1. Zn$_2$SnSiAs$_4$ [I$\bar{4}$], zinc-site lithium, 2c site (0, 0.5, 0.25), most favorable growth conditions for this defect: r²SCAN with HSE06 band edges formation energy with Fermi level in mid gap 0.11 eV
2. La2TiO5 [Pnma], interstitial O, in the growth that favours it most: r²SCAN with HSE06 band edges (remark: further charges may be stable) formation energy with Fermi level in mid gap 0.41 eV